Calculated properties

Within DFT-PBEsol, Ca2Pd5PtAl4 (space group Cmmm) (remark: doubtful: the cell and its end members may not have kept one structure) is found to have an energy of mixing from CaPt3Al2 and CaPd3Al2 in the P6/mmm structure of -4.448 meV/atom.
Within TPSS, Ca2PdPt5Al4 (space group Cmmm) (remark: doubtful: it includes the strain energy of another functional's geometry) is found to have an energy of mixing from CaPt3Al2 and CaPd3Al2 in the P6/mmm structure of -4.041 meV/atom.
Within DFT-r2SCAN, Ca2Pd3Pt3Al4 (space group Cmmm) (remark: doubtful: the cell and its end members may not have kept one structure) is found to have an energy of mixing from CaPt3Al2 and CaPd3Al2 in the P6/mmm structure of -11.76 meV/atom.